First-principles data

| Formula | Symmetry | Method | Result |
|---|---|---|---|
| B2 Mo2 Re1 | P4/mbm | DFT-PBE | density ρ 11.74 g/cc; cohesive energy E_c 6.93 eV per atom; density of states at the Fermi energy 0.62 per eV per atom |
| Gd4 K1 N3 O2 | R-3m | DFT-HSE06 | density ρ 7.73 g/cc |
| Bi2FeTe4 | R-3m | r²SCAN+rVV10 | density ρ 7.47 g/cc; E_hull (compound itself excluded from the hull) 80 meV per atom; cohesive energy E_c 3.00 eV per atom |
| Sr2HfTiO6 | P21/c | DFT-r2SCAN | density ρ 6.47 g/cc; E_hull (compound itself excluded from the hull) 13 meV per atom |